Computed values

In4PAs3 (R-3m), neutral P vacancy, 32-atom cell, from the pure elements by HSE06 hybrid DFT (remark: doubtful: it includes the strain energy of another functional's geometry) -> formation energy -0.05 eV
titanium hafnium niobium carbide (TiHf<sub>2</sub>NbC<sub>4</sub>) (P2/m), neutral Nb monovacancy, 32-atom cell, from the pure elements by HSE06 hybrid DFT (remark: doubtful: it includes the strain energy of another functional's geometry) -> formation energy 9.01 eV
ZrTa3Si4C8 (P1) by SevenNet-l3i5 (machine-learned potential) -> volume per atom 12.3 Å³ per atom
Ni-Cu-Al compound Ni<sub>6</sub>Cu<sub>5</sub>Al (Immm) by DFT (PBEsol) -> Debye characteristic temperature from elastic data 437.9 K
Zr-Mn compound Zr<sub>4</sub>Mn (I4/m), (110) surface plane, 11.0 Å film by HSE06 hybrid DFT -> work function Φ 3.62 eV
MnZn2N3 (Cmc21), (110) surface, 9.4 Å film by DFT (PBEsol) (remark: not the ground state) -> mean nearest-neighbour distance 1.799 Å, extent of the slab's atomic coordinates along the surface normal 7.906 Å, minimum atomic pair distance r<sub>min</sub> 1.661 Å
Nb-Ir compound Nb<sub>8</sub>Ir (I4/mmm), (110) surface plane, 6.8 Å film by HSE12s (remark: doubtful: it includes the strain energy of another functional's geometry) -> surface energy γ 2.75 J/m^2
Hf2NbGa (P4/mmm), (110) surface, 7.3 Å film by HSE06 hybrid DFT -> computed VBM–CBM gap 0.00 eV
Ta2VO6 (P42/mnm), Se substituting for O (site 2 of 2), 1 in 24 by r2SCAN meta-GGA (remark: not the ground state) -> substitution energy 6.19 eV
sodium mercury phosphide (Na<sub>4</sub>HgP<sub>2</sub>) (R-3m), (11-20) surface plane, 7.5 Å film by DFT (PBEsol) -> electron affinity χ 3.04 eV
barium copper oxide (Ba<sub>2</sub>CuO<sub>3</sub>) (Immm), (100) surface plane, 7.5 Å film by r2SCAN meta-GGA -> mean nearest-neighbour distance 2.118 Å, extent of the slab's atomic coordinates along the surface normal 6.024 Å, minimum atomic pair distance r<sub>min</sub> 1.921 Å
hafnium zirconium niobium nitride (Hf<sub>2</sub>Zr<sub>2</sub>NbN<sub>5</sub>) (I4mm), (110) surface plane, 4.5 Å film by DFT (PBEsol) -> work function Φ 2.86 eV
Rh-Zn compound Rh<sub>5</sub>Zn, thin (101)-oriented layer, about 10 Å thick ({331} on the underlying cubic axes) by HSE06 hybrid DFT -> computed VBM–CBM gap 0.00 eV
W-Mo compound WMo<sub>10</sub> (C2/m) by MACE-MPA-0 (machine-learned potential) -> formation energy 0.00 eV per atom
Co-Cu-Al compound CoCuAl (P2<sub>1</sub>/m), (100) surface plane, 3.8 Å film by DFT (PBEsol) -> work function Φ 4.47 eV
Mg-Sc-Au-Al compound Mg<sub>2</sub>ScAu<sub>4</sub>Al (R-3m), neutral Sc-on-Mg antisite, 32-atom cell by r2SCAN meta-GGA -> mean outward displacement of first-shell atoms from the defect site 0.006 Å, displacement d<sub>max</sub> of the most displaced host atom 0.153 Å
ferberite (FeWO4) (P2/c), (001) surface, 9.8 Å film by r2SCAN meta-GGA -> ionisation energy 5.62 eV
ZrW<sub>2</sub>MoSe<sub>5</sub>S<sub>3</sub> (Pm) by GAM (remark: doubtful: it includes the strain energy of another functional's geometry) -> formation energy -0.30 eV per atom
yttrium scandium antimonide (Y<sub>5</sub>Sc<sub>3</sub>Sb<sub>8</sub>) (R-3m), neutral Sb monovacancy (next to 2 Sc and 4 Y), 32-atom cell by HSE06 hybrid DFT -> computed gap between the highest occupied and lowest unoccupied levels 0.000 eV
magnesium chromium telluride (MgCr<sub>5</sub>Te<sub>8</sub>) (F-43m) by optB88-vdW -> magnetization M 1.14 μB per atom
Ti3GaC (Cmmm), neutral Ga vacancy, 30-atom cell, from the pure elements by r2SCAN+D3(BJ) -> formation energy 3.92 eV
francium gallium phosphide (FrGaP) (Immm), neutral Ga-on-P antisite, 30-atom cell, from the pure elements by HSE06 hybrid DFT (remark: doubtful: it includes the strain energy of another functional's geometry) -> formation energy 1.77 eV
Ta7Nb7V7C12P2 (R3), far pair by DFT-LDA -> density of states N(E) averaged over approximately E<sub>F</sub> ± 0.4 eV 0.509 states/eV per atom
W-Mo compound WMo (P4/nmm), (100) surface plane, 11.1 Å film by r2SCAN+SOC (remark: doubtful) -> density of states N(E) averaged over approximately E<sub>F</sub> ± 0.2 eV 0.673 states/eV per atom